Ti4Pd20AgAu11In4 [P2/m] | r2SCAN | E_hull (compound itself excluded from the hull) 27 meV/atom